Calculated properties

the gas-phase protolysis AlH(CH3)2 + (CH3)2NNH2 → AlH(CH3N(CH3)NH)(CH3) + CH4; CCSD(T)//ωB97X-D3(BJ); reaction enthalpy at 298 K: -117.7 kJ/mol
gas-phase ligand exchange Zr(N(CH3)2)4 + AlH3 → ZrH(N(CH3)2)3 + AlH2(N(CH3)2); PW6B95-D3(BJ)//ωB97X-D3(BJ) (remark: not checked against measurements); reaction enthalpy at 298 K: -6.4 kJ/mol
the gas-phase insertion SiH2Cl2 + SiHCl → SiH2ClSiHCl2; ωB97M-V//ωB97X-D3(BJ); reaction enthalpy at 298 K: -171.7 kJ/mol; Gibbs energy of reaction at 100 °C and 1 bar: -113.3 kJ/mol; Gibbs energy of reaction at 200 °C and 1 bar: -97.0 kJ/mol; Gibbs energy of reaction at 300 °C and 1 bar: -80.8 kJ/mol; Gibbs energy of reaction at 400 °C and 1 bar: -64.7 kJ/mol
homogeneous gas reaction MoO2Cl2 + GeH2 → MoO2(GeH2Cl)Cl (bond insertion); ωB97M-V//ωB97X-D3(BJ) (remark: this method missed its lab check on transition metals' reaction enthalpies); reaction enthalpy at 298 K: -130.9 kJ/mol; Gibbs energy of reaction at 100 °C and 1 bar: -77.2 kJ/mol; Gibbs energy of reaction at 200 °C and 1 bar: -61.9 kJ/mol; Gibbs energy of reaction at 300 °C and 1 bar: -46.5 kJ/mol; Gibbs energy of reaction at 400 °C and 1 bar: -31.2 kJ/mol
the gas-phase silylation RhCl3 + SiHCl3 → Rh(SiCl3)Cl2 + HCl; CCSD(T)//ωB97X-D3(BJ) (remark: not checked against measurements; a ground state's spin is unsure); reaction enthalpy at 298 K: -88.1 kJ/mol
gas-phase formation of Ta(CH3)3I2 and Al(CH3)2I from Ta(CH3)2I3 and Al(CH3)3 via ligand exchange; r²SCAN-D4//ωB97X-D3(BJ) (remark: not checked against measurements); reaction enthalpy at 298 K: -19.0 kJ/mol
gas-phase reaction Al(CH3CH(CH3)O)(CH3)2 + F → Al(CH3CH(CH2)O)(CH3)2 + HF, an abstraction; PBE0-D3(BJ)//ωB97X-D3(BJ); reaction enthalpy at 298 K: -134.6 kJ/mol
the gas-phase reaction MoCp2 + Si(NH2)(OSiH3)3 → MoH(NHSi(OSiH3)3)Cp2, second reactant: a molecular model of an amino group on oxide; surface modeled: silicon oxynitride; ωB97M-V//ωB97X-D3(BJ) (remark: not checked against measurements); reaction enthalpy at 298 K: -84.8 kJ/mol; Gibbs energy of reaction at 100 °C and 1 bar: 3.6 kJ/mol; Gibbs energy of reaction at 200 °C and 1 bar: 27.1 kJ/mol; Gibbs energy of reaction at 300 °C and 1 bar: 50.3 kJ/mol; Gibbs energy of reaction at 400 °C and 1 bar: 73.3 kJ/mol